DFT results

When gaseous CH2SiH3 (name: silylmethyl radical) is calculated with binary-encounter-Bethe (BEB) theory on Hartree-Fock orbitals with an ωB97M-V threshold (remark: not checked against measurements), the total electron-impact ionization cross section at 10 eV is 0.0586 Å², the total electron-impact ionization cross section at 12 eV is 0.232 Å², the total electron-impact ionization cross section at 15 eV is 0.970 Å², the total electron-impact ionization cross section at 20 eV is 2.68 Å², the total electron-impact ionization cross section at 30 eV is 5.10 Å² and the total electron-impact ionization cross section at 50 eV is 6.79 Å². We ran LAK + Boltzmann transport with a constant relaxation time on strontium aluminum silicide (SrAl2Si2) in P-3m1 (r²SCAN geometry) (remark: the same calculation in r2SCAN missed its lab check on Hall coefficients for a constant mean free path; its Fermi surface is small, so slight doping could change this greatly; the mean Hall coefficient's sign depends on the scattering that is assumed; so anisotropic that a polycrystal's value can lie far from the mean) and found that its ordinary weak-field Hall coefficient at 295 K (negative if electron-like) (field along a) is 279 ×10⁻¹⁰ m³/C, its ordinary weak-field Hall coefficient at 295 K (negative if electron-like) (field along c) is 424 ×10⁻¹⁰ m³/C and its ordinary weak-field Hall coefficient at 295 K (negative if electron-like) (averaged over directions) is 327 ×10⁻¹⁰ m³/C. We ran PBE0-D3(BJ)/SMD//B3LYP-D4 on NH4⁺-assisted Sn–O cleavage by aqueous HF2⁻ in the Sn(OH)3-OSn(OH)3 model of SnO2 (with 3 extra waters treated explicitly, 1 mol L⁻¹ preassembled etchant, metal first coordinates the incoming group) (remark: this method missed its lab check; includes the metal's uptake of water; the metal may hold too few waters; forms with a further bridge, which can be much lower, were left out) and found that its Gibbs energy of the product complex relative to the separated reactants (25 °C) is -83.1 kJ/mol. When a vacant aluminum site neighboring a hydrogen interstitial in aluminum nitride (-1 charge state, S = 1/2, symmetry close to Cs) is calculated with DD-PBE0 on HSE06 geometries, the net spin on all the Al atoms is 0.00 electrons, the net spin on all the H atoms is 0.01 electrons and the net spin on all the N atoms is 0.99 electrons. When the gas-phase conversion of Mo(N(CH3)2)4 to Mo(N(CH3)2)3(SiH3) by SiH4 with elimination of HN(CH3)2 is calculated with PBE0-D3(BJ)//ωB97X-D3(BJ) (remark: not checked against measurements; a ground state's spin is unsure), the reaction enthalpy at 298 K is 42.0 kJ/mol. We ran rev-vdW-DF2 on the reaction Ta((CH3)3CN)(NH2)* → Ta((CH3)3CN)(NH)* + H* on N-terminated ε-TaN(10-11) (remark: this method missed its lab check; the barrier may be too low, as DFT didn't follow the whole path) and found that its activation barrier from the adsorbed reactant is 1.13 eV. When F interstitial in low-density amorphous InGaZnO4 (5.24 g/cm³) (fluoride bridging three In atoms when the charge is -1, In–F bonds 2.27 Å, 2.29 Å and 2.32 Å long, EF at the conduction band bottom, F chemical potential taken from ½F2) is calculated with HISS (remark: a learned potential made the glass; not checked against measurements; one site in one model), the formation energy (charge -1) is -3.78 eV. We ran r²SCAN on r²SCAN+rVV10 geometries on reacted Co(CO)3(NO) (split into C2CoNO3 (on Rh) and CO (on Rh)) on uncovered (111) face of rhodium (adsorption density 1.01 nm⁻²) (remark: other products may be lower) and found that its work function with the adsorbate is 5.70 eV. We ran RPBE//rev-vdW-DF2 on the pentamolybdenum trisilicide(101) surface in I4/mcm (outer planes as cut: Si/Mo/MoSi/Mo at depths of 0.0/0.3/0.4/0.5 Å, axes: 9.7 × 9.7 × 4.9 Å) (remark: not checked against measurements) and found that its surface energy (at mid-range chemical potentials) is 2.1 J/m². We ran ωB97M(2) with measured sublimation enthalpies and rev-vdW-DF2's formation energy of the solid on the reaction MoF5(g) + 13/2 SiH3Cl(g) → MoSi2(s) + 5/4 SiF4(g) + 13/4 SiCl2(g) + 39/4 H2(g) (remark: the same calculation in ωB97M-V missed its lab check) and found that its reaction enthalpy at 298 K is -4.17 eV. When one impact of a neutral 6.8 eV Xe atom on Pt(111) without adsorbates (polar angle of incidence 30°, impact parameters of 0.83 Å and 1.94 Å with respect to two first-layer Pt atoms, surface temperature 0 K, depth counted downward from the top host atom) is calculated with r²SCAN molecular dynamics (remark: one trajectory, not a mean), the depth of the projectile (at 126.4 fs) is -1.81 Å, the depth of the projectile (at 162.4 fs) is -2.21 Å, the depth of the projectile (at 198.4 fs) is -2.72 Å, the depth of the projectile (at 234.4 fs) is -3.24 Å, the depth of the projectile (at 270.4 fs) is -3.76 Å and the depth of the projectile (at 306.4 fs) is -4.26 Å. We ran LDA on Ti-doped polar orthorhombic Hf0.5Zr0.5O2 (Pca2₁) with Ti on 6.25% of cation sites ((111) film with εxx = εyy = -1% in the film plane, one quasirandom Hf15Zr15Ti2O64 supercell, monodomain, index 1 for the long axis, index 3 for the polarization direction relative to fluorite) (remark: not checked against measurements) and found that its elastic constant C11 is 430 GPa, its elastic constant C22 is 409 GPa, its elastic constant C33 is 384 GPa, its elastic constant C23 is 138 GPa, its elastic constant C13 is 136 GPa and its elastic constant C12 is 179 GPa. When S_Sc at the Al3Sc(111)/α-quartz SiO2(0001) coincidence interface with O-terminated SiO2 (solute occupying an Sc site 1.2 Å from the interface plane, one per 0.87 nm², surface cells matched 3:4, rotated by 30°, SiO2 strained 1.7% and 1.7%) is calculated with r2SCAN (remark: not checked against measurements; an idealized interface, with no sites tried inside the SiO2; the partner has distorted; a lower structure may exist; the solute relaxes over 1 Å off that site), the segregation energy from a substitutional site in bulk Al3Sc (negative if bound) is -3.11 eV. When the gas-phase ion-pair formation e⁻ + BHF2 → BHF⁺ + F⁻ + e⁻ is calculated with CCSD(T)//ωB97X-D3(BJ) (remark: not checked against measurements), the thermochemical threshold energy at 0 K is 11.97 eV. We ran r²SCAN with semicore states on an O atom (bonded to 3 Ga and 1 Zn at 1.88 to 2.22 Å) in amorphous In-Ga-Zn oxide (In:Ga:Zn = 1:3:2) (defect-free, quenched sample 2) (remark: such values missed their lab check; a learned potential made the glass) and found that its quadrupole coupling C_Q of ¹⁷O is -2.97 MHz. We ran r²SCAN+rVV10 on pseudomorphic Ti on Hf(0001) (2 monolayers) (remark: the slab's magnetism may be an artefact) and found that its work function is 3.84 eV, its shortest distance from the first layer to substrate Hf is 3.03 Å, its magnitude of the top layer's Hirshfeld spin moment per atom is 1.36 μB and its top layer's d-band centre relative to the Fermi level is 1.04 eV. When the reaction cyclo[CH2CH2CH2CHCH]* → cyclo[CH2CH2CHCHCH]* + H* on Al-terminated γ-TiAl(110) is calculated with RPBE//rev-vdW-DF2 (remark: the reactant is unbound in this method, so this means little), the activation barrier from the adsorbed reactant is 1.42 eV. When an O atom (bonded to 4 In at 2.11 to 2.28 Å) in In-Ga-Zn oxide (amorphous, 3:1:2 metal atomic ratio) (defect-free quenched configuration #5) is calculated with r²SCAN with semicore states (remark: such values missed their lab check; a learned potential made the glass), the quadrupole coupling C_Q of ¹⁷O is -0.61 MHz. We ran LDA on magnesium and zirconium co-doped GaN, hexagonal BN-like polymorph with planarity enforced, 4.17% and 4.17% of cation sites respectively (σ = 0, single SQS configuration, Ga44Mg2Zr2N48) (remark: not checked against measurements) and found that its lattice constant a is 3.309 Å and its lattice constant c is 4.646 Å. When a surface O atom (bonded to H and Al, and to Ga of the adsorbate; 0.6 Å below the adsorbate-free surface's top heavy atom) beside intact adsorbed GaEt3 on amorphous Al2O3 surface at a coverage of 7.2 OH per nm² (adsorption density 0.90 nm⁻²) is calculated with r²SCAN ΔSCF on r²SCAN+rVV10 geometries (remark: its lab check passed, but had no case like this; one small patch, and a learned potential made the glass; the surface is metastable, as it has a lower form), the core-level O 1s binding energy (from the vacuum level of the adsorbate-free surface, calibrated to one measured line) is 536.99 eV, the core-level O 1s binding-energy shift (relative to the substrate's own line) is 0.96 eV, the initial-state part of the O 1s shift (relative to the substrate's own line) is 0.44 eV and the final-state (screening) part of the O 1s shift (relative to the substrate's own line) is 0.52 eV. When wurtzite AlN co-doped with Mg (25% of cation sites) and Ta (12.5% of cation sites) ((0001) film, biaxial strain ε = -2%, one quasi-random cation arrangement in an Al30Mg12Ta6N48 cell) is calculated with r²SCAN+rVV10, the effective coordination number of Al is 3.9, the mean bond length of Al is 1.882 Å, the effective coordination number of Ta is 3.9, the mean bond length of Ta is 1.937 Å, the effective coordination number of Mg is 3.9 and the mean bond length of Mg is 2.024 Å. We ran a mean-field microkinetic model on rev-vdW-DF2 (worse than guessing on published processes) on the thermal ALD cycle TaBr5 → purge → SiH2I2 → purge for TaSi2 on the Si-terminated (10-12) surface of TaSi2 (doses: 10 Pa for 2 s then 100 Pa for 10 s, with 5 s purges) (remark: this model missed its lab check; some by-products' volatility is assumed; etching; that may be false, as this functional puts deposition too far uphill; the amount may depend on the film's assumed reach) and found that its net Si growth per cycle (400 °C) is -0.95 atoms/nm² and its net Ta growth per cycle (400 °C) is -0.47 atoms/nm². We ran transition-state theory on optB88-vdW//r²SCAN+rVV10 (no better than guessing on published processes) on the initial uptake of tricarbonyl(trimethylenemethane)ruthenium after the inhibitor aniline (100 Pa; a layer with a one-molecule gap in each cell wherever it stays) on bare Ru(0001) versus amorphous SiO2 with 4.1 Si-CH3 per nm² (gas-phase precursor at a pressure of 10 Pa) (remark: r2SCAN+rVV10 missed its lab check on sticking probabilities; first steps on ideal surfaces, not a film's selectivity; one patch of a glass that a learned potential made; the slab may have a lower form; this approach missed its lab check on selectivity; uptake on Ru(0001) may be too high; uptake on methylated SiO2 is rough) and found that its log10 of the uptake rate on Ru(0001) over that on methylated SiO2 (150 °C) is 15.5, its log10 of the uptake rate on Ru(0001) over that on methylated SiO2 (250 °C) is 12.9 and its log10 of the uptake rate on Ru(0001) over that on methylated SiO2 (350 °C) is 11.2. We ran HSE06 on r²SCAN geometries on an O atom (bonded to 2 In and 1 Ga; to 3 In and 1 Ga without the defect; 2.13 Å from the defect) at an O vacancy holding one H (charge +1; as H on metal; the missing O was bonded to 4 In; nearest metals In at 2.1 Å, In at 2.2 Å, In at 2.3 Å, In at 3.0 Å and Ga at 3.3 Å) in amorphous indium-gallium oxide (3:1 In:Ga) (remark: such values missed their lab check; a learned potential made the glass) and found that its quadrupole coupling C_Q of ¹⁷O is 3.55 MHz.